ZrV2Se4 (space group C2/m) by r2SCAN meta-GGA → elastic shear modulus 42 GPa, Young's modulus E 104 GPa
Ba$_{7}$In$_{3}$O$_{2}$ (barium indium oxide) (space group Cmmm, #65), (0 1 0) surface plane by r2SCAN meta-GGA (remark: on the Ba2O side of (010), N next to Ba, H to O) → r2SCAN final-state (FS) energy of NH$_{3}$ split into neighbouring adsorbates -0.29 eV
Sc$_{3}$IrO$_{6}$ (scandium iridium oxide) (space group R-3, #148) by HSE06 hybrid DFT → calculated bandgap energy 3.88 eV
Zn$_{3}$Mo$_{2}$O$_{9}$ (zinc molybdenum oxide) (space group P2$_{1}$/m, #11), (1 0 1) surface plane by r2SCAN+U → surface formation energy 0.43 J/m^2